| Compound | Space group | Theory | Remark | Result |
|---|---|---|---|---|
| AlLiRb2H6 | P-3m1 | r²SCAN | - | hole effective mass (harmonic mean over directions) 1.038 mₑ |
| Sc2InAlN4 | C2/m | r²SCAN | - | hole effective mass (harmonic mean over directions) 0.656 mₑ |
| Sn2GeSe2S | Cm | r²SCAN | doubtful: it relaxed to a cell whose proportions differ from the given one's by over 8% | hole effective mass (harmonic mean over directions) 0.200 mₑ; Hill shear modulus 14.44 GPa; E_Hill 36.32 GPa; highest phonon frequency at q = 0 for the cell used in the calculation 251.5 cm⁻¹; enthalpy of mixing ΔH_mix from the P3m1 end members Sn2GeSe3 and Sn2GeS3 0.684 meV atom⁻¹; Poisson's ratio (Voigt–Reuss–Hill average) 0.258 |
| titanium orthosilicate | C2221 | r²SCAN | doubtful | hole effective mass (harmonic mean over directions) 1.651 mₑ |
| ScAcLi4Na2P4 | C2/m | HSEsol | - | hole effective mass (harmonic mean over directions) 0.349 mₑ; Hill shear modulus 43.28 GPa; E_Hill 102.0 GPa; highest phonon frequency at q = 0 for the cell used in the calculation 480.5 cm⁻¹; enthalpy of mixing ΔH_mix from the P-3m1 end members NaLi2AcP2 and NaLi2ScP2 56.84 meV atom⁻¹; Poisson's ratio (Voigt–Reuss–Hill average) 0.179 |
| CaRbSbBr6 | P312 | r²SCAN | doubtful: two programs disagree under PBEsol | hole effective mass (harmonic mean over directions) 9.167 mₑ |
| CsKScBiSe4 | P2/m | LMBJ | - | hole effective mass (harmonic mean over directions) 0.870 mₑ |
| magnesium metagermanate | C2/m | r²SCAN | doubtful | hole effective mass (harmonic mean over directions) 2.947 mₑ |
| Zr2HfSiO8 | I-42m | PBEsol | - | hole effective mass (harmonic mean over directions) 2.017 mₑ; Hill shear modulus 48.23 GPa; E_Hill 135.2 GPa; elastic stiffness c11 376.4 GPa; elastic stiffness c12 218.1 GPa; elastic stiffness c13 131.8 GPa |
| BiLuSr2O6 | C2/m | r²SCAN | doubtful | hole effective mass (harmonic mean over directions) 1.271 mₑ |
| SrMg2Si2O7 | Imm2 | r²SCAN | doubtful | hole effective mass (harmonic mean over directions) 3.400 mₑ |
| Ca3GeO5 | P-43m | r²SCAN | - | hole effective mass (harmonic mean over directions) 2.146 mₑ |
| P2OS2 | Cmc21 | rVV10 | - | hole effective mass (harmonic mean over directions) 0.797 mₑ; Hill shear modulus 10.92 GPa; E_Hill 28.22 GPa; Poisson's ratio (Voigt–Reuss–Hill average) 0.292 |
| BiAlMg2O6 | R3 | PBEsol | doubtful | hole effective mass (harmonic mean over directions) 2.193 mₑ |
| ZnBeGe2As4 | I-4 | PBEsol | - | hole effective mass (harmonic mean over directions) 0.124 mₑ; Hill shear modulus 46.17 GPa; E_Hill 114.1 GPa; highest phonon frequency at q = 0 for the cell used in the calculation 517.2 cm⁻¹; enthalpy of mixing ΔH_mix from the I-42d end members ZnGeAs2 and BeGeAs2 8.747 meV atom⁻¹; Poisson's ratio (Voigt–Reuss–Hill average) 0.235 |
| YSbS3 | P21/m | r2SCAN+SOC | - | hole effective mass (harmonic mean over directions) 0.731 mₑ |
| In2BaTe3Se | C2 | r²SCAN | - | hole effective mass (harmonic mean over directions) 0.738 mₑ; highest phonon frequency at q = 0 for the cell used in the calculation 210.3 cm⁻¹; enthalpy of mixing ΔH_mix from the I422 end members BaIn2Te4 and BaIn2Se4 11.33 meV atom⁻¹ |
| BePbZnCdS4 | I-4 | SCAN | - | hole effective mass (harmonic mean over directions) 0.525 mₑ |
| Zn2SnCs2Te4 | C2/m | PBEsol+U | - | hole effective mass (harmonic mean over directions) 0.732 mₑ |
| β-sodium azide | - | PBEsol | - | hole effective mass (harmonic mean over directions) 2.232 mₑ; elastic stiffness c11 34.92 GPa; elastic stiffness c12 12.72 GPa; elastic stiffness c13 20.43 GPa; elastic stiffness c33 95.08 GPa |
| MoKLiO4 | I-4 | LDA | doubtful | hole effective mass (harmonic mean over directions) 4.989 mₑ |
| Ga2ScN3 | Imm2 | TASK | doubtful | hole effective mass (harmonic mean over directions) 1.840 mₑ |
| GaIn2Sc2N5 | R-3m | revTPSS | doubtful | hole effective mass (harmonic mean over directions) 0.648 mₑ |
| CdHgMgS3 | Imm2 | PBEsol+D3 | - | hole effective mass (harmonic mean over directions) 0.309 mₑ |
| Cd2HgZnSe4 | P3m1 | r²SCAN | - | hole effective mass (harmonic mean over directions) 0.178 mₑ |
| Cs2N3I | P4/mbm | r2SCAN+D3(BJ) | doubtful | hole effective mass (harmonic mean over directions) 4.424 mₑ |
| ThMgIBr5 | Cm | r2SCAN+D3(BJ) | - | hole effective mass (harmonic mean over directions) 2.039 mₑ; highest phonon frequency at q = 0 for the cell used in the calculation 291.3 cm⁻¹; enthalpy of mixing ΔH_mix from the P-31m end members MgThI6 and MgThBr6 3.000 meV atom⁻¹ |
| YCsSe2 | R-3m | PBEsol | - | hole effective mass (harmonic mean over directions) 0.424 mₑ; Hill shear modulus 23.21 GPa; E_Hill 58.03 GPa; elastic stiffness c11 69.17 GPa; elastic stiffness c12 19.54 GPa |
| potassium azide | R-3m | PBEsol | - | hole effective mass (harmonic mean over directions) 2.176 mₑ; Hill shear modulus 4.39 GPa; E_Hill 12.21 GPa; elastic stiffness c11 22.29 GPa; elastic stiffness c12 10.65 GPa |
| AgBaSbSe3 | P21/m | r²SCAN | doubtful | hole effective mass (harmonic mean over directions) 0.935 mₑ |
| Cu4InY3O8 | R-3m | PBEsol | doubtful | hole effective mass (harmonic mean over directions) 3.149 mₑ |
| Zn3PI3 | Pm | MS-PBEl | - | hole effective mass (harmonic mean over directions) 0.841 mₑ |